Simulation summary

HSE06@PBE gives AlB4N5 (Cm) a calculated smallest direct gap of 4.306 eV.